First-principles data

Task: estimate the r2SCAN ΔSCF on r2SCAN+rVV10 geometries result for an F atom (bonded to C; F-C 1.31 Å; one of 2 alike) of intact adsorbed hexafluoroacetylacetone (enol) on F-terminated monoclinic HfO₂(001) (7.6 bridging F/nm²) (adsorbate coverage of 0.95 per nm²) (remark: its lab check passed, but had no case like this; one of several forms of this termination; the surface is metastable, as it has a lower form; at best metastable, as a reacted form is lower).
Answer: core-level F 1s binding energy (from the vacuum level of the adsorbate-free surface, calibrated to one measured line) 694.31 eV